## Ge2Pb7C (R3m)
vdW-DF3-opt2 results
remark: doubtful: it includes the strain energy of another functional's geometry
formation energy: 0.6 eV per atom

## magnesium bismuth oxide Mg2Bi2O7 (C2/m, no. 12)
r2SCAN results
mean electron effective mass: 0.25 electron masses